First-principles data

compound & functional & remark & migration energy of the substitutional copper–gold vacancy complex along [001] [eV] & E$_{m}$ of the Cu interstitial/interstitialcy along [001] [eV] & E$_{m}$ of the Cu interstitial/interstitialcy along [1-30] [eV] \\
\hline
copper diffusion along the Σ5 (310)[001] symmetric tilt grain boundary in fcc gold & PBEsol & the same calculation in r2SCAN missed its lab check & 0.69 & 0.36 & 0.76 \\